According to PBEsol on r2SCAN geometries, Ru interstitial in a-SiOCN with 11% H (Fermi level at the middle of the band gap) (remark: not checked against measurements; the glass is a bond-switching model; this method may prefer other sites) has a charge state with the lowest formation energy of 0.00 e. At the PBEsol on r2SCAN geometries level, Mo_i in amorphous HfAl2O5 (Fermi level at the middle of the band gap) (remark: not checked against measurements; a learned potential made the glass; a higher charge may be more stable) shows a charge state with the lowest formation energy of 3 e. At the HSE06 on r2SCAN geometries level, Ti on Si's site at the C core of the Frank partial of vacancy type in SiC (P63mc, no. 186) (4H polytype, b = 1/4[0001], ξ along ⟨11-20⟩, faulted (0001) plane, lowest-energy core among those searched, 12.3 Å line length per defect) (remark: not checked against measurements) shows a thermodynamically stable defect charge state at the core, midgap Fermi level of 0.00 e, a lowest-formation-energy charge state in the bulk crystal, EF at midgap of 0.00 e, a Fermi level above the bulk VBM at which the defect at the core changes between charge states +2 and 0 of 0.79 eV and a Fermi level above the bulk VBM at which the defect in the bulk changes between charge states 0 and -1 of 3.00 eV. At the DD-PBE0 on r2SCAN geometries level, an extra La atom in amorphous Al2SiO5 (Fermi level at mid-gap) (remark: not checked against measurements; a learned potential made the glass) shows a charge state with the lowest formation energy of 3 e. At the DFT (r2SCAN) level, an extra Zn atom in amorphous sp²-bonded BN (Fermi level at the middle of the band gap) (remark: not checked against measurements; the glass is a bond-switching model; no lower charge was tried) shows a charge state with the lowest formation energy of 0.00 e. According to PBEsol on r2SCAN geometries, a single Zn impurity in hydrogenated a-SiC with 42% H (Fermi level at the middle of the band gap) (remark: not checked against measurements; the glass is a bond-switching model; no lower charge was tried) has a charge state with the lowest formation energy of 0.00 e. At the DD-PBE0 on r2SCAN geometries level, an extra Bi atom in amorphous Al2O3 (Fermi level at mid-gap) (remark: not checked against measurements; a learned potential made the glass) shows a charge state with the lowest formation energy of 3 e. At the HSE06 on r2SCAN geometries level, the As vacancy at the Ga core of the 90° Shockley partial in GaAs (F-43m) (Burgers vector 1/6⟨112⟩, line along ⟨110⟩, glide plane (111), core structure: glide set, with the double-period reconstruction, one defect per 16.0 Å of line) (remark: not checked against measurements) shows a thermodynamically stable defect charge state at the core, midgap Fermi level of 1 e, a lowest-formation-energy charge state in the bulk crystal, EF at midgap of 1 e, a Fermi level above the bulk VBM at which the defect in the bulk changes between charge states +3 and +1 of 0.08 eV, a Fermi level above the bulk VBM at which the defect in the bulk changes between charge states +1 and -1 of 0.80 eV and a Fermi level above the bulk VBM at which the defect in the bulk changes between charge states -1 and -3 of 1.13 eV. According to HSE06 on r2SCAN geometries, a single Sn impurity atom in fluorosilicate glass (FSG) (SiOF) with 7% F (Fermi level at the middle of the band gap) (remark: not checked against measurements; the glass is a bond-switching model) has a charge state with the lowest formation energy of 1 e. According to HSE06 on r2SCAN geometries, the Si vacancy at the 30° Shockley partial dislocation in Si (Fd-3m, no. 227) (Burgers vector 1/6⟨112⟩, line along ⟨110⟩, glide plane (111), core structure: glide set, with its core atoms paired along the line, one defect per 15.4 Å of line) (remark: not checked against measurements) has a thermodynamically stable defect charge state at the core, midgap Fermi level of 0.00 e, a lowest-formation-energy charge state in the bulk crystal, EF at midgap of 0.00 e, a Fermi level above the bulk VBM at which the defect at the core changes between charge states 0 and -1 of 1.02 eV, a Fermi level above the bulk VBM at which the defect in the bulk changes between charge states +2 and +1 of 0.08 eV, a Fermi level above the bulk VBM at which the defect in the bulk changes between charge states +1 and 0 of 0.12 eV and a Fermi level above the bulk VBM at which the defect in the bulk changes between charge states 0 and -1 of 0.79 eV. At the HSE06 on r2SCAN geometries level, hydrogen interstitial at the Lomer edge dislocation in Ge (Fd-3m, no. 227) (Burgers vector 1/2⟨110⟩, line along ⟨110⟩, glide plane (001), core structure: 5/7 ring, one defect per 16.1 Å of line) (remark: not checked against measurements; an electronic state is unsure; the crystal between the cell's cores is strongly sheared) shows a most stable charge state at the dislocation core with the Fermi level 12% of the way up the gap of 0.00 e, an equilibrium charge state q in the bulk for EF = E_VBM + 12% of Eg of 1 e and a Fermi level above the bulk VBM at which the defect in the bulk changes between charge states +1 and -1 of 0.47 eV. At the DD-PBE0 on r2SCAN geometries level, Sn_i in amorphous InGaZnO4 (Fermi level at the middle of the band gap) (remark: not checked against measurements; a learned potential made the glass) shows a charge state with the lowest formation energy of 4 e. According to PBEsol on r2SCAN geometries, Au_i in amorphous As2Se3 (Fermi level at the middle of the band gap) (remark: the same calculation in r2SCAN missed its lab check; a learned potential made the glass; no lower charge was tried; the guest binds to a flaw of the glass in some cells) has a charge state with the lowest formation energy of -1 e. At the DFT (r2SCAN) level, an isolated In atom dissolved interstitially in a-C:H (H atomic fraction 36%) (Fermi level at the middle of the band gap) (remark: not checked against measurements; the glass is a bond-switching model; the cell was lower at charge 0, which isn't counted) shows a charge state with the lowest formation energy of 1 e. According to DD-PBE0 on r2SCAN geometries, copper interstitial in methylated silica glass (SiCOH) with two methyls per three silicon atoms (Fermi level at the middle of the band gap) (remark: not checked against measurements; the glass is a bond-switching model) has a charge state with the lowest formation energy of 1 e. At the HSE06 on r2SCAN geometries level, a single Rh impurity atom in fluorosilicate glass (FSG) (SiOF) with 7% F (Fermi level at the middle of the band gap) (remark: not checked against measurements; the glass is a bond-switching model) shows a charge state with the lowest formation energy of 1 e.